{"compound": "LaYMn2Ru2P4", "space_group": "C222", "method": "HISS", "calculated bandgap [eV]": 0.00}
{"compound": "Zn2ScGa3O8", "space_group": "R-3m", "method": "HSE", "calculated bandgap [eV]": 4.41}